Simulation summary

compound	case	theory	remark	shortest Cl–Ru_surf bond distance [Å]	longest Cl–Ru bond length to the surface [Å]	height h above the top non-H atom of the adsorbate-free slab [Å]
clean Ru(0001)	Cl atom (bonded to 3 Ru of the surface; one of 3 alike) of the adsorbed product of the step MoCl3* → MoCl2* + Cl* (earlier: MoCl5 dissociates at its bond to Cl, then the fragment gives Cl to the face), at a coverage of 0.99/nm²	r2SCAN+rVV10	the product may have lower forms	2.44	2.50	1.9